monoclinic ordered Ba0.5Sr0.25Ca0.25Se in P2/m, no. 10 | DFT-r2SCAN | volume 32.5 Å³/atom
Cd4Zn4Se7Te in Pmm2, neutral Zn interstitial, 32-atom cell, from the pure elements | DFT-HSE06 (remark: doubtful: it includes the strain energy of another functional's geometry) | formation energy 2.62 eV
B4C2SeS in I-4 | PBEsol+D3(BJ) | calculated band gap 0.82 eV
trigonal BaOsFeO6 in P312, no. 149, (11-20) facet, 7.6 Å thick film | DFT-HSE06 | ionization energy 5.95 eV